formula  space group  case  method  remark  result
Ba2ScO4  I4/mmm  (001) slab, 13.2 Å film  DFT-LDA  doubtful: it includes the strain energy of another functional's geometry  surface energy 0.6 J/m²
SrCaHgP2  Cmc2_1  neutral antisite Hg on the Ca sublattice, 30-atom cell  HSE06 hybrid DFT  -  calculated widest gap near the Fermi level 1.104 eV; calculated gap between filled and empty levels 1.104 eV